At the rev-vdW-DF2//r²SCAN+rVV10 level, atomic O adsorbed on α-quartz SiO2(0001) with 9.7 geminal silanols per nm² (coverage 0.70 per nm², reacted: O2H (with OH from the surface, on Si)) (remark: the same calculation in r2SCAN+rVV10 missed its lab check; other products may be lower) shows a reaction energy for chemisorption from the gas, with reaction at the surface (negative = exothermic) of -1.92 eV.
At the r²SCAN+rVV10 level, CO₂ adsorbed on Si(100)-(2×1) with one OH and one H per dimer, all OH on the same side of the row (coverage 0.85 per nm², reacted: 1 of its O on 1 Si, its C on 1 Si, inserted into a surface bond, and in the surface 1 Si-Si bond opened) (remark: not checked against measurements; other products may be lower) shows a reaction energy for chemisorption from the gas, with reaction at the surface (negative = exothermic) of -0.69 eV.